DFT results

formula & symmetry & functional & result \\
\hline
VZr$_2$C$_2$N & I4/mmm & PBEsol+SOC & electronic density of states near the Fermi level (within about 0.2 eV) 0.624 states/eV per atom; largest atomic spin magnetic moment 0.594 μ_B; largest orbital moment magnitude on any atom 0.017 μ_B \\
L12 Ir$_3$Ti & - & hybrid DFT (HSE06) & electronic density of states near the Fermi level (within about 0.2 eV) 0.494 states/eV per atom; average Fermi velocity 5.661 10⁵ m/s \\